Compound  Case  Theory  Ground-state partial charge on arsenic from Bader analysis [e]  Bader charge difference Δq of As (defective minus pristine crystal) [e]
ZB gallium arsenide  interstitial H, charge -1, atom: As with 4 Ga at 2.44 to 2.91 Å, 4.6 Å from the defect  DFT-r2SCAN  -0.62  0.05